With DFT (PBEsol), we obtain for trigonal Cr2SSe [P3m1, No. 156] (lattice parameters set to Mn2SSe values) an average nearest-neighbor distance of 2.421 Å and an average nearest-neighbor distance at the 4-coordinate Cr site of 2.464 Å.
With rVV10, we obtain for PbZrO3 [P4mm] an average nearest-neighbor distance of 2.169 Å, a unit-cell edge length a of 4.183 Å and a Zr-site bond distance averaged over the first neighbor shell of 2.003 Å.
Calculations on MgBeO2 [P3m1] (+1.5% uniaxial strain along [1-100], other dimensions held) with DFT (PBEsol) yield an average nearest-neighbor distance of 1.720 Å, a min. Be–1NN distance of 1.591 Å and a longest center-to-vertex distance in the Be coordination polyhedron of 1.591 Å.
Calculations on monoclinic CuAgO2 [C2/m, No. 12] (under biaxial strain of -3% in the (001) plane, other dimensions fixed) with DFT (PBE) yield an average nearest-neighbor distance of 1.932 Å, a min. O–1NN distance of 1.859 Å and a longest center-to-vertex distance in the O coordination polyhedron of 1.859 Å.
Calculations on monoclinic Pd8GeSi7 [Cm, No. 8] (lattice parameters set to Ni8GeSi7 values) with DFT (PBEsol) yield an average nearest-neighbor distance of 2.315 Å and an average nearest-neighbor distance at the 10-coordinate Pd site of 2.478 Å.
With PBE+D3(BJ), we obtain for Ga4GeS8 [C2/m] (on the lattice of Ga4GeSe8) an average nearest-neighbor distance of 2.337 Å and a S-site bond distance averaged over the first neighbor shell of 2.452 Å.
Calculations on a 2D sheet of TaS2 (+1.5% equibiaxial in-plane strain) with DFT (PBEsol) yield an average nearest-neighbor distance of 2.472 Å, an out-of-plane distance between the outermost atoms of 3.085 Å, a min. S–1NN distance of 2.472 Å and a longest center-to-vertex distance in the S coordination polyhedron of 2.472 Å.
Calculations on Al3Ni2 [P4/mmm] (on the lattice of Fe3Ni2) with DFT (PBE) yield an average nearest-neighbor distance of 2.482 Å and an average nearest-neighbor distance at the 12-coordinate Al site of 2.555 Å.